{"formula": "solid Al(C7H9N)Cl3 (C7H9N has SMILES Cc1cncc(C)c1)", "case": "P1̄ molecular solid, 2 f.u. in each primitive cell, hypothetical packing borrowed from the analogous gallium compound", "xc": "rev-vdW-DF2", "mass density [g/cm^3]": 1.498, "wavenumber of the softest optical mode at Γ [1/cm]": 24}